Within r2SCAN+rVV10, SbTe2 in No. 164 is found to have a volume per atom of 32 A^3/atom.
Within r²SCAN, Pd3Cd2In2 in No. 166 is found to have an electronic density of states at the Fermi level N(E_F) of 0.29 per eV per atom.
Within r²SCAN, KIn(SeO4)2 in No. 148 is found to have a volume per atom of 15 A^3/atom.
LaAgP2Se6 in No. 163 was studied in r2SCAN+rVV10, where its formation energy per atom equals -0.7 eV/atom.